DFT results

Rh5Ti2Si in Pbam / optB88-vdW / density of states within about 0.4 eV of the Fermi energy: 0.423 states/eV per atom
SnIn4Ag3 in P3m1, antimony-for-tin substitution, 1 out of 4 / PBEsol+D3 (remark: doubtful: the cells may differ in a second way, such as a distortion that only some of them made, so their differences needn't come from the stated change) / density of states within about 0.4 eV of the Fermi energy: 0.380 states/eV per atom